Simulation summary

Within HSE06, ordered CdS$_{0.5}$Te$_{0.5}$ [P$\bar{4}$m2] is found to have a computed smallest direct gap of 1.388 eV.
Within PBEsol, ordered Zr$_{0.75}$Hf$_{0.25}$ [Pm$\bar{3}$m] is found to have a density of 8.506 g/cm³, a mean distance to the nearest neighbour of 3.148 Å, a lattice constant a of 4.453 Å and a mean distance from the Hf site to its 12 nearest neighbours of 3.148 Å.